When Fe2P-type dimanganese phosphide in P-62m is calculated with r²SCAN, the incompressibility is 111 GPa. We ran r²SCAN on PdHfGe in P63mc and found that its shear modulus μ is 62 GPa and its elastic modulus is 164 GPa. When Li2CaNiS3 in R3m is calculated with r²SCAN, the mean atomic volume is 16.9 A^3/atom. We ran r²SCAN on Nb15Al3Sn2 in P-4m2 and found that its crystal density is 7.93 g/cc, its energy relative to competing phases is 23 meV per atom, its E_coh is 5.91 eV/atom and its Fermi-level density of states is 1.33 per eV per atom.